zinc-blende ZnSe (space group F-43m), N atom occupying a Se lattice site, global-minimum configuration found for each charge state / r2SCAN (remark: not checked against measurements) / one third of the trace of the isotropic elastic dipole tensor, Tr(P)/3, in the -1 charge state with the Fermi energy at the valence-band edge (positive if the defect expands the lattice) -12.0 eV
zinc-blende GaP (space group F-43m), Sb atom occupying a Ga lattice site, global-minimum configuration found for each charge state / DD-r²SCAN (remark: not checked against measurements) / isotropic elastic dipole in charge state 0 (positive for lattice expansion) 10.3 eV
GaSb-I, Co atom occupying a Ga lattice site, global-minimum configuration found for each charge state / r2SCAN (remark: not checked against measurements) / one third of the trace of the isotropic elastic dipole tensor, Tr(P)/3, in the -1 charge state with the Fermi energy at the valence-band edge (positive if the defect expands the lattice) -2.6 eV
zinc-blende ZnS (space group F-43m), Na interstitial, in the lowest-energy configuration along its migration path / HSE06 (remark: not checked against measurements) / one third of the trace of the isotropic elastic dipole tensor, Tr(P)/3, in the +1 charge state with the Fermi energy at the valence-band edge (positive if the defect expands the lattice) 7.5 eV
cubic GaAs, S atom occupying an As lattice site paired with a Be atom occupying a Ga lattice site, global-minimum configuration found for each charge state / r2SCAN / isotropic elastic dipole in charge state 0 (positive for lattice expansion) -7.3 eV
cubic BAs (space group F-43m), K interstitial, in the lowest-energy configuration along its migration path / PBEsol (remark: not checked against measurements) / one third of the trace of the isotropic elastic dipole tensor, Tr(P)/3, in the +1 charge state with the Fermi energy at the valence-band edge (positive if the defect expands the lattice) 26.3 eV